hcp elemental ruthenium / PET-MAD-S 1.6 (machine-learned potential) (remark: without LO-TO splitting) / highest optical phonon frequency at Γ 228 cm⁻¹